Simulation summary

* Sr2UN3F (space group P21/c), spin-paired calculation: r2SCAN meta-GGA ρ_calc 6.48 g/cc, energy of cohesion 5.38 eV per atom
* SrBe2N2 (space group I4/mcm): r2SCAN meta-GGA ρ_calc 3.75 g/cc, decomposition energy (negative if stable) -122 meV/atom, energy of cohesion 5.02 eV per atom